Calculated properties

Task: estimate the r²SCAN+rVV10 result for CuAuO(SeO3) (space group P21/c).
Answer: atomic volume 14.0 A^3/atom

Q: What does r²SCAN+U give for Nd4Cu5O11 (space group C2/m)?
A: The atomic volume is 13.2 A^3/atom.

Q: What does r²SCAN+U give for Ni2ScNbO6 (space group P-1)?
A: The atomic volume is 10.8 A^3/atom.

Task: estimate the DFT-r2SCAN result for Ga2Si (space group C2).
Answer: atomic volume 20.0 A^3/atom

Q: What does r²SCAN+rVV10 give for Pd5Te3 (space group C2221)?
A: The atomic volume is 20.8 A^3/atom.

Task: estimate the DFT-r2SCAN result for BeMoN2 (space group R3m).
Answer: atomic volume 8.8 A^3/atom

Q: What does DFT-r2SCAN give for CaAlO2 (space group P21/c)?
A: The atomic volume is 12.6 A^3/atom.

Q: What does r²SCAN+rVV10 give for Ga2Se (space group Pc)?
A: The atomic volume is 23.2 A^3/atom.

Task: estimate the DFT-r2SCAN result for Zr6CoIn2 (space group P-62m).
Answer: atomic volume 21.6 A^3/atom

Task: estimate the r²SCAN+U result for Cu3TcO4 (space group P-43m).
Answer: atomic volume 12.3 A^3/atom

Q: What does DFT-r2SCAN give for Ag4MoO4 (space group P21/c) (no spin)?
A: The atomic volume is 14.5 A^3/atom.

Q: What does DFT-r2SCAN give for PtO(OH)2 (space group P212121)?
A: The atomic volume is 8.4 A^3/atom.

Q: What does r²SCAN+U give for InVO3 (space group P4mm)?
A: The atomic volume is 13.0 A^3/atom.

Q: What does DFT-PBEsol give for Ti2NbAl2 (space group Pmn21)?
A: The atomic volume is 16.1 A^3/atom.

Q: What does DFT-r2SCAN give for Ti2SiN4 (space group P-42m)?
A: The atomic volume is 12.2 A^3/atom.

Q: What does DFT-r2SCAN give for LiMnMoO4F (space group Cc)?
A: The atomic volume is 13.6 A^3/atom.